Simulation summary

compound; case; method; remark; net spin on the atom (in its Voronoi cell) [electrons]
silicon (Si); substitutional In atom (In_{Si}), charge 0, spin 1/2, about Cs symmetry, nucleus: Si with 4 Si at 2.33 to 2.36 Å, 2.33 Å from the atom with the most spin; DD-PBE0 on HSE06 geometries; the cell is far too small for this state; 0.014
4H-silicon carbide; carbon–silicon divacancy (V_{C}–V_{Si}), 4H polytype, charge -3, spin 1/2, on the hexagonal site of C and the quasi-cubic site of Si, about Cs symmetry, nucleus: Si with 4 C at 1.87 to 1.89 Å, 3.03 Å from the atom with the most spin; r²SCAN on HSE06 geometries; -; 0.017